Formula  Space group  Case  Theory  Remark  Principal ²⁹Si hyperfine value (smallest in size) [MHz]  Principal ²⁹Si hyperfine value (middle in size) [MHz]  Principal ²⁹Si hyperfine value (largest in size) [MHz]
4H-SiC  P63mc  defect pair of an O-on-C substitution and a Si-on-C antisite defect, 4H polytype, charge +1, spin 1/2, on the hexagonal site of C and the quasi-cubic site of C, about Cs symmetry, nucleus: Si with 4 C at 1.85 to 1.88 Å, 2.93 Å from the atom with the most spin, mean of 2 alike  HSE  this charge is never the stable one; the isotropic part lacks core polarization  -30.4  -31.3  -36.6